When Nb2Li6O7 [P-1, #2] is calculated with r2SCAN, the ρ_calc is 3.82 g cm⁻³, the energy relative to competing phases is 67 meV atom⁻¹ and the E_coh is 5.24 eV per atom. When AlPaBr6Cl2 [C2] is calculated with r2SCAN, the computed minimum vertical gap between the valence and conduction bands is 2.05 eV. When Mg5InAl9Te20 [I-4] is calculated with an optimally tuned hybrid (PBE-based), the tuned short-range exact-exchange mixing parameter is 35.4 % and the spread of the WF selected for tuning is 3.01 Å². When Sc21KTe32 [P2/m, #10] is calculated with HSE06, the computed VBM–CBM gap is 0.7 eV. We ran r2SCAN on InZr7Hf2C8Sb [P-6m2, #187] and found that its ρ_calc is 7.76 g cm⁻³, its energy relative to competing phases is 23 meV atom⁻¹, its E_coh is 7.17 eV per atom and its D(EF) is 0.27 per eV per atom. When Ta2LiN3 [P3112, #151] is calculated with PBEsol, the ρ_calc is 11.63 g cm⁻³, the energy relative to competing phases is 18 meV atom⁻¹ and the D(EF) is 0.19 per eV per atom. We ran r2SCAN+rVV10 on Bi6Te2S [P-3m1, #164] and found that its bulk modulus B0 is 34 GPa. We ran HSE06 with spin-orbit coupling where it matters, averaged at 300 K, over all directions on Al2InAs3 [Cmc21, #36] (carriers: holes) and found that its average effective mass of holes with the HSE06 hybrid functional is 0.57 mₑ.